DFT results

r²SCAN+rVV10 gives Li2PaBr6 [Pnnm] a density of 4.71 g/cm³, an energy above competing phases of 15 meV/atom and a cohesive energy of 3.82 eV/atom.

r²SCAN+U gives BaCuO2 [P4/mmm] a density of 6.38 g/cm³ and an energy above competing phases of 65 meV/atom.

r²SCAN predicts that CaTi2O5 [Cmcm] has a density of 3.56 g/cm³ and a cohesive energy of 6.53 eV/atom.

r²SCAN predicts that ordered Ba0.5Ca0.5Pd2Si2 [C2] has a density of 5.69 g/cm³, an energy above competing phases of 77 meV/atom, a cohesive energy of 4.63 eV/atom and a states at Fermi level of 0.28 per eV per atom.

r²SCAN+rVV10 gives Ba2Ga2Se5 [Pbca] a density of 5.20 g/cm³, an energy above competing phases of -3 meV/atom and a cohesive energy of 4.20 eV/atom.

r²SCAN predicts that Ni3In2Sb [P6/mmm] has a density of 8.57 g/cm³, an energy above competing phases of 74 meV/atom, a cohesive energy of 3.72 eV/atom and a states at Fermi level of 0.53 per eV per atom.

r²SCAN+rVV10 predicts that Li3Cd28VSe32 [R3m] has a density of 5.35 g/cm³, an energy above competing phases of 31 meV/atom and a cohesive energy of 2.83 eV/atom.

HSE06 gives Al7TiV7BO28 [P1] a density of 3.56 g/cm³ and an energy above competing phases of 90 meV/atom.

r²SCAN predicts that Hf7SnO16 [P1] has a density of 9.68 g/cm³, an energy above competing phases of 19 meV/atom and a cohesive energy of 7.43 eV/atom.

r²SCAN predicts that Ta19Nb4Pb2 [I4/m] has a density of 15.15 g/cm³, an energy above competing phases of 49 meV/atom, a cohesive energy of 7.26 eV/atom and a states at Fermi level of 1.07 per eV per atom.

r²SCAN gives HfAl2 [Fd-3m] a density of 7.52 g/cm³, an energy above competing phases of -47 meV/atom, a cohesive energy of 5.02 eV/atom and a states at Fermi level of 0.23 per eV per atom. Measurements on HfAl2 (P63/mmc) find a density of 7.532 g/cm³ (X-ray).

r²SCAN predicts that Sr2Pr2O5 [R-3m] has a density of 5.93 g/cm³ and an energy above competing phases of 21 meV/atom.

r²SCAN gives Lu3SiC [Cmcm] a density of 9.43 g/cm³, an energy above competing phases of 12 meV/atom, a cohesive energy of 5.67 eV/atom and a states at Fermi level of 0.37 per eV per atom.

PBEsol predicts that PaNb27V26C54 [P-3m1] has a density of 7.21 g/cm³, an energy above competing phases of 104 meV/atom and a states at Fermi level of 0.43 per eV per atom.

r²SCAN+rVV10 gives CrTe2 [P3m1] a density of 6.56 g/cm³, a cohesive energy of 3.24 eV/atom and a states at Fermi level of 0.499 per eV per atom.

HSE06 predicts that PbGe7O16 [C2] (no spin) has a density of 4.11 g/cm³.